First-principles data

Within DFT (r2SCAN), Cs<sub>2</sub>SiSb<sub>2</sub> (Ibam) is found to have a ΔH<sub>f</sub> of -0.46 eV/atom.